DFT results

| compound | space group | system | functional | remark | isotropic ²⁹Si hyperfine coupling a [MHz] | axial ²⁹Si hyperfine coupling b (A∥ = a + 2b) [MHz] |
|---|---|---|---|---|---|---|
| c-Si | - | manganese–gold complex (Mn_{i}–Au_{Si}), charge +1, spin 3/2, about C3v symmetry, nucleus: Si with 4 Si at 2.35 to 2.42 Å and 1 Mn at 2.77 Å, 2.77 Å from the atom with the most spin, mean of 3 alike | r2SCAN on HSE06 geometries | may be spin-contaminated; sensitive to the k-mesh; the isotropic part lacks core polarization | -5.09 | -1.67 |
| 4H-SiC | P63mc | Pd on Si's site, 4H polytype, charge -1, spin 3/2, on the hexagonal site of Si, about C3v symmetry, nucleus: Si with 4 C at 1.83 to 1.90 Å, 3.09 Å from the atom with the most spin, mean of 6 alike | HSE06 | the isotropic part lacks core polarization | 1.27 | -0.23 |